rev-vdW-DF2 predicts that the O-transfer step from adsorbed CCO to the Rh(111) surface, CCO* → C2* + O* has a r(C···O) of the scissile bond in the transition structure of 1.86 angstrom, a rigid-slab imaginary frequency at the first-order saddle point, given as a positive number of 484 cm-1, a total net Bader charge of the adsorbed species in the TS geometry of -1.10 e and a ZPE difference between transition state and initial state of -0.10 eV.
rev-vdW-DF2 predicts that the reaction CH3C(CH2)CHC(CH3)CH2O* → dmpd* + O* on Ru(0001) (dmpd: 2,4-dimethylpentadienyl) has a r(C···O) of the scissile bond in the transition structure of 1.94 angstrom, a rigid-slab imaginary frequency at the first-order saddle point, given as a positive number of 442 cm-1, a total net Bader charge of the adsorbed species in the TS geometry of -1.06 e and a ZPE difference between transition state and initial state of -0.07 eV.
rev-vdW-DF2 predicts that HCOOH* → HCO* + OH* on Mo(110) precovered with 7.1 F atoms/nm² (A = 1.12 nm²) (remark: the barrier may be too high, as the path starts above the reactants' lowest state; the layer rearranges into a higher form than its reference, and a lower one may exist) has a r(C···O) of the scissile bond in the transition structure of 1.88 angstrom, a rigid-slab imaginary frequency at the first-order saddle point, given as a positive number of 287 cm-1, a total net Bader charge of the adsorbed species in the TS geometry of -0.87 e and a ZPE difference between transition state and initial state of -0.07 eV.
rev-vdW-DF2 predicts that the O-transfer step from adsorbed CH₃C(O)N to the Cu(111) surface, CH₃C(O)N* → CH₃CN* + O* has a r(C···O) of the scissile bond in the transition structure of 1.77 angstrom, a rigid-slab imaginary frequency at the first-order saddle point, given as a positive number of 385 cm-1, a total net Bader charge of the adsorbed species in the TS geometry of -1.03 e and a ZPE difference between transition state and initial state of -0.06 eV.